Compound  Symmetry  Case  Functional  Remark  Result
β-Ga2O3  C2/m  Sc migration by the vacancy mechanism, path: the lowest for long-range travel along one line, on Ga's site, paired with a vacancy of Ga, charge -3  r²SCAN  depends on the cell's size; a rival form or path lies close; not checked against measurements  ΔP_min, lowest principal value of the transition-state elastic dipole tensor less the orientational average of the ground-state one (P > 0 for expansion) -3.7 eV; ΔP2 (ΔP1 ≤ ΔP2 ≤ ΔP3), principal values of the saddle-point elastic dipole minus the orientation-averaged ground-state dipole, positive = expansive 3.3 eV; largest principal value of the saddle-point elastic dipole tensor relative to the orientationally averaged ground-state dipole tensor (positive for lattice expansion) 17.9 eV
unsupported (101) nanosheet comprising 5 cationic layers of orthorhombic Pca21-ZrO2  -  bulk polarization along c, pristine surfaces, named by the polarization of the unrelaxed slab  r2SCAN+rVV10  not checked against measurements; the film left that phase as it relaxed, and what it became depends on the search  surface excess energy per unit area relative to the parent crystal, averaged over both sides 1.961 J/m2; energy with respect to the bulk monoclinic (P21/c) phase 942.5 meV per cation; vacuum level (VL) offset of the +P face with respect to the −P face 0.00 eV
bare TiN(100)  -  bis(ethylcyclopentadienyl)ruthenium adsorbed, 1.16 nm² cell  RPBE//r2SCAN+rVV10  not checked against measurements; its electronic state is in doubt  non-dissociative adsorption energy (negative if bound) 0.58 eV
initially bare amorphous InGaZnO4, after adsorbing 6.0 HBr per nm²  -  1.16 nm² cell  r2SCAN+rVV10  a rebuilt layer, which a real surface needn't reach; from a provisional projection; one patch of a glass that a learned potential made  ⟨ICOHP⟩ of intact Zn–O back bonds before modification (lifted surface Zn bearing 3 added Br) -2.58 eV; ICOHP on the modified surface averaged over the intact backbonds to O neighbors of a raised surface Zn bearing 3 added Br -1.20 eV
the gas-phase reaction BMe(OMe)2 → B(OMe)2 + Me  -  -  ωB97M(2)//PBE0-D3(BJ)  not checked against measurements  bond dissociation enthalpy at 298 K 448.4 kJ mol⁻¹
the gas-phase dissociation GaMe2Ph → GaMe2 + Ph  -  -  ωB97M-V//ωB97X-D3(BJ)  not checked against measurements  BDE at 0 K 3.75 eV
CH(a) + O(a) → OH(a) + C(a) step at the molybdenum (110) surface  -  -  RPBE//rev-vdW-DF2  not checked against measurements  ΔrE for separately adsorbed species 1.26 eV
an N vacancy near the interface of Si3N4 on the polar faces of Al0.25Ga0.75N  -  1.8 Å into the amorphous Si3N4 from interface 2, the N face, (000-1), of Al0.25Ga0.75N against Si3N4, at a site bonded to 3 Si  HSE06  one site in one model; a metastable level; the glass itself may hold the carrier; the carrier is trapped on other atoms nearby; this method missed its lab check  Fermi level position above the Al0.25Ga0.75N VBM where the stable charge state changes between +1 and 0 3.24 eV; EC − Et (+1/0, Al0.25Ga0.75N) 0.48 eV; (+1/0) charge transition level above the VBM of amorphous Si3N4 2.67 eV; EC − Et (+1/0, a-Si3N4) 1.77 eV
gaseous As(CF3)2  -  name: bis(trifluoromethyl)arsenic  PBE0-D3(BJ)//ωB97X-D3(BJ)  not checked against measurements  ionization energy without geometry relaxation 10.22 eV; adiabatic ionization potential with rearrangement of the cation 9.02 eV; vertical electron affinity (VEA) 2.25 eV; adiabatic electron affinity EA_ad 2.46 eV; vertical detachment energy of the anion 2.68 eV
Lu4Ni13C4  No. 65  r2SCAN-relaxed structure, c < a < b  PBEsol + Boltzmann transport with a constant mean free path  not checked against measurements  orbital magnetoresistance with the field perpendicular to the current (three-axis average, field × mean free path = 100 T nm) 4.1 %; orbital magnetoresistance with the field perpendicular to the current (three-axis average, field × mean free path = 1000 T nm) 72 %; orbital contribution to the longitudinal magnetoresistance at Bλ = 100 T nm, averaged over x, y and z 1.5 %; orbital contribution to the longitudinal magnetoresistance at Bλ = 1000 T nm, averaged over x, y and z 22 %
the aqueous equilibrium [Co(H3SiO4)(H2O)5]⁺ ⇌ [Co(H3SiO4)(OH)(H2O)4] + H⁺  -  ligand, in any protonation state: silicate  PBE0-D3(BJ)/SMD//B3LYP-D4 with 12 explicit outer waters  the same calculation in ωB97M-V/SMD missed its lab check; the method's mean absolute error on like measurements is 2.2 log units  acid dissociation exponent at 25 °C 7.6
gaseous SiH2(PMe3)  -  name: dihydrido(trimethylphosphine)silicon  binary-encounter-Bethe (BEB) theory on Hartree-Fock orbitals with an ωB97M-V threshold  not checked against measurements  total electron-impact ionization cross section at 8 eV 0.302 Å²; total electron-impact ionization cross section at 10 eV 1.25 Å²; total electron-impact ionization cross section at 12 eV 2.29 Å²; total electron-impact ionization cross section at 15 eV 4.15 Å²; total electron-impact ionization cross section at 20 eV 7.78 Å²; total electron-impact ionization cross section at 30 eV 12.9 Å²
metathesis reaction Rh(CH2CHCH2)(CO)2(g) + SiH3N(CH3)2(g) → Rh(N(CH3)2)(CO)2(g) + SiH3CH2CHCH2(g)  -  -  PBE0-D3(BJ)//ωB97X-D3(BJ)  not checked against measurements; the saddle lies below the separated products  activation enthalpy ΔH‡ at 298 K for the singlet pathway from isolated reactants 112.7 kJ mol⁻¹
clean Cu(111)  -  (cyclopentadienyl)tris(dimethylamido)hafnium adsorbed on a full inhibitor layer of ethanol (bound by EtOH → C2H5O* + ½ H2; 4.7 per nm²), A = 1.48 nm² per cell  rev-vdW-DF2//r2SCAN+rVV10  not checked against measurements  non-dissociative adsorption energy (negative if bound) -0.42 eV
first transition state in the aqueous cleavage of the Si-Si bond of Si(OH)3-SiH3 (a cluster model of silicon) by water (helped by H3PO4)  -  3 further explicit waters, etchant at 1 mol/L, associative path; at this point: Si-O forms  B3LYP-D4/C-PCM  -  internuclear distance of the scissile Si–Si bond to the leaving group 2.391 angstrom; magnitude of the unstable-mode frequency 123 cm^-1; bond-forming Si–O distance 2.225 angstrom; angle between the forming bond and the leaving-group bond 178 degrees
the gas-phase dissociative ionization e⁻ + SrO → Sr⁺ + O + 2 e⁻  -  -  r2SCAN-D4//ωB97X-D3(BJ)  not checked against measurements  0 K thermochemical threshold energy 10.21 eV
neutral complex [Ti(C7H4O3)(OH)2(H2O)2] in water  -  octahedral, singlet, ligand bound by 1 carboxyl O and 1 phenolic O; ligand, in any protonation state: salicylate  ωB97M-V/SMD//B3LYP-D4 with 12 explicit outer waters  -  total IAO charge of the explicit outer hydration shell 0.18 e
reaction Al(CH3CH(CH3)O)(N(CH3)2)2* → Al(N(CH3)2)2* + CH3CH(CH3)O* on Al-terminated Al3Ti(110)  -  -  RPBE//rev-vdW-DF2  this method puts whole depositions too far uphill  ΔrE for separately adsorbed species -0.31 eV
AlF2I(a) → AlF2(a) + I(a) on NiAl(110)-Al/Ni  -  -  r2SCAN+rVV10//rev-vdW-DF2  the same calculation in rev-vdW-DF2 missed its lab check  ETS − E(gas-phase reactant) -2.23 eV
amorphous Al2O3 on amorphous In3GaZn2O8  -  Ga atom (bonded to 6 O at 1.87 to 2.28 Å; 3.1 Å from the defect's centre; at the interface) at an O vacancy (charge 0; 2.8 Å into the amorphous In3GaZn2O8 from the interface) in a stack  HSE06 ΔSCF  atoms' shifts narrowly missed their lab check; one small model of the interface; includes a wider rearrangement of the stack; not converged with the cell's size  Ga 2p chemical shift from the average binding energy in the bulk-like region of the amorphous In3GaZn2O8 in the absence of the defect 0.72 eV
monoclinic (P21/c) ZrO2 with Ge on 12.5% of the cation sites, with the dopants clustered on neighbouring sites  -  stress-free, Zr28Ge4O64 cell  HSE06 on r2SCAN+rVV10 geometries  not checked against measurements; the monoclinic phase is strongly distorted  computed Eg (counting any defect levels) 5.19 eV
SiMeCl3 adsorbed on bare cubic TaN(100), distorted  -  coverage 0.65 per nm², intact  r2SCAN+rVV10  the thin slab distorts; the surface is metastable, as it has a lower form; at best metastable, as a reacted form is lower in r2SCAN+rVV10  q_ads (Bader, net) 0.03 e; adsorbate-induced work-function shift, Δφ -0.13 eV
clean Ru(0001)  -  reaction [C6H17N2Si]* + Ru(EtCp)2 → EtCp* + [C6H17N2Si]Ru(EtCp)* (Ru(EtCp)2 = bis(ethylcyclopentadienyl)ruthenium) at a full inhibitor layer of bis(dimethylamino)dimethylsilane (bound by SiMe2(NMe2)2 → SiC6H17N2* + ½ H2; 1.9 per nm²), 1.57 nm² periodic slab, gas held at 10 Pa  transition-state theory on rev-vdW-DF2//r2SCAN+rVV10  not checked against measurements; a structure isn't fully relaxed; from a constrained structure, not a true saddle; with estimated vibrations  log10 of the rate constant from the adsorbed state in s⁻¹ at 250 °C -30.0
gaseous HfI3⁻  -  singlet, anion of: hafnium triiodide  ωB97X-D3(BJ)  a ground state's spin is unsure  zero-point energy 0.037 eV